DFT results

According to r2SCAN+rVV10, FrTl5Cl6 (C2/m) has an effective mass of electrons of 0.64 mₑ.
According to r2SCAN+rVV10, Na3HgAs (P2_1/m) has an effective mass of electrons of 0.18 mₑ.
According to DFT-r2SCAN, Li2MoSiN4 (I-4) has an effective mass of electrons of 1.00 mₑ.
According to r2SCAN+rVV10, PbBiBS4 (P2_1) has an effective mass of electrons of 0.50 mₑ.
At the r2SCAN+rVV10 level, Cs6CaS4 (P6_3mc) shows an effective mass of electrons of 0.58 mₑ.
According to r2SCAN+rVV10, Sr2MgAsP (Cmc2_1) has an effective mass of electrons of 0.40 mₑ.
According to r2SCAN+U, Ca2YWO6 (P21/c) has an effective mass of electrons of 1.20 mₑ.
At the r2SCAN+rVV10 level, NaBi2US6 (R3) shows an effective mass of electrons of 7.50 mₑ.
At the DFT-r2SCAN level, rock-salt MgSe shows an effective mass of electrons of 0.31 mₑ.
According to DFT-r2SCAN, CuAuSeS3 (P2_1/m) has an effective mass of electrons of 0.60 mₑ.
According to DFT-r2SCAN, Ca5CuO6 (C2/m) has an effective mass of electrons of 44.00 mₑ.
At the DFT-r2SCAN level, TlPdF4 (C2/c) shows an effective mass of electrons of 2.50 mₑ.
At the r2SCAN+U+rVV10 level, PbMnCl5 (C2/c) shows an effective mass of electrons of 9.00 mₑ.
At the DFT-r2SCAN level, Cs2NaCuF6 (Fm-3m) shows an effective mass of electrons of 6.50 mₑ.
At the r2SCAN+U level, Na6NiF8 (Fm-3m) shows an effective mass of electrons of 6.30 mₑ.
According to r2SCAN+rVV10, C12H17PS3 (P21) has an effective mass of electrons of 4.00 mₑ.
At the DFT-r2SCAN level, TlBa2AcO5 (Cmc2_1) shows an effective mass of electrons of 0.55 mₑ.
At the DFT-r2SCAN level, layered perovskite Na2La2Ti3O10 shows an effective mass of electrons of 0.66 mₑ.
According to r2SCAN+U, Sr2BiFeO6 (P2_1/c) has an effective mass of electrons of 0.65 mₑ.
At the r2SCAN+rVV10 level, NaLiPaBr6 (P-31c) shows an effective mass of electrons of 42.00 mₑ.
At the r2SCAN+rVV10 level, FeIn2TeSe3 (P1) shows an effective mass of electrons of 2.20 mₑ.
At the DFT-r2SCAN level, Cs2KTbF6 (I4/m) shows an effective mass of electrons of 0.49 mₑ.
According to DFT-r2SCAN, SrRhOsO6 (P312) has an effective mass of electrons of 1.90 mₑ.
At the DFT-r2SCAN level, KTa(PO4)2 (P-3) shows an effective mass of electrons of 2.80 mₑ.